First-principles data

Calculations on orthorhombic copper germanate with DFT (PBEsol) (remark: in its own antiferromagnetic order) yield a net magnetization of 0.00 μB/atom.
Calculations on alpha-manganese molybdate with revTPSS (remark: in its own antiferromagnetic order) yield a net magnetization of 0.00 μB/atom.